Simulation summary

Ta6CN5 in Amm2 | r2SCAN meta-GGA | mean distance from C to its 5 nearest neighbours 2.149 Å